DFT results

| compound | symmetry | case | method | remark | d(Ta–Al) of the most stretched bond at tensile strain ε = 17.5% [angstrom] | d(Ta–Al) of the most stretched bond at tensile strain ε = 20% [angstrom] | d(Ta–Al) of the most stretched bond at tensile strain ε = 22.5% [angstrom] | d(Ta–Al) of the most stretched bond at tensile strain ε = 25% [angstrom] | d(Ta–Al) of the most stretched bond at tensile strain ε = 27.5% [angstrom] | d(Ta–Al) of the most stretched bond at tensile strain ε = 30% [angstrom] |
|---|---|---|---|---|---|---|---|---|---|---|
| tantalum trialuminide | No. 139 | D022 structure, in tension along [001], other stresses relaxed | r²SCAN | past the first instability in r2SCAN | 3.129 | 3.171 | 3.212 | 3.254 | 3.297 | 3.339 |